the gas-phase dissociative electron attachment e⁻ + CClBrI2 → CBrI2⁻ + Cl by CCSD(T)//ωB97X-D3(BJ) (remark: not checked against measurements) → 0 K thermochemical threshold energy 0.36 eV